Computed values

Crystal; Symmetry; System; lab value; Functional; Remark; Result
BaPdF4; No. 36; -; -; r²SCAN+rVV10; -; "largest atomic magnetic moment 1.30 μB; spontaneous magnetization 0.00 T; ferromagnetic stabilization energy relative to the lowest competing magnetic order -160 meV per magnetic atom"
NaCuTe; P4/nmm; (113) surface; -; DFT (r2SCAN); perhaps lowered by a distortion; surface energy 0.27 J m-2
ilmenite NaSbO3; No. 148; ISPIN = 1; NaSbO3 (brizziite, R-3): density = 4.82 g/cm³ (specific gravity); DFT (r2SCAN); -; "density 4.94 g/cm³; atomization energy per atom 4.22 eV/atom"
KFeO2; No. 122; -; -; DFT-PBE; -; total magnetic moment per atom 0.00 μB per atom
Cs3RhTl4; No. 123; -; -; DFT (r2SCAN); -; total magnetic moment per atom 0.00 μB per atom
NaBa2ThAs3; Cc; -; -; r²SCAN+rVV10; -; mean atomic volume 29.9 A^3/atom
YbGa; No. 63; -; -; DFT (r2SCAN); -; "density 8.39 g/cm³; signed distance to the hull of all other phases (positive above) 25 meV per atom; atomization energy per atom 3.03 eV/atom; D(E_F) 1.16 per eV per atom"
BaCrO2; P4/mmm; -; -; r²SCAN+U; -; enthalpy of formation -2.41 eV/atom
Nb3BeB5; No. 189; -; -; DFT-PBE; -; enthalpy of formation -0.74 eV/atom
KB2F7; No. 205; -; -; DFT (r2SCAN); -; total magnetic moment per atom 0.00 μB per atom
MgZrI4; No. 156; -; -; DFT (r2SCAN); -; enthalpy of formation -1.08 eV/atom
CsNiCl3; No. 221; -; -; r²SCAN+U; -; total magnetic moment per atom 0.00 μB per atom
Mg2B2O5; P-1; -; -; hybrid DFT (HSE06); -; calculated lowest direct bandgap 7.26 eV
LiMnCrO4; No. 74; -; -; r²SCAN+U; -; bulk elastic modulus 141 GPa
LiV2Se4; No. 12; -; -; DFT (r2SCAN); -; enthalpy of formation -1.05 eV/atom
wurtz-kesterite Ag2ZnSiS4; -; -; -; DFT-PBE; -; enthalpy of formation -0.51 eV/atom